DFT results

At the DFT-PBE level, rucklidgeite (PbBi2Te4) shows an average volume per atom of 36.0 Å³ per atom.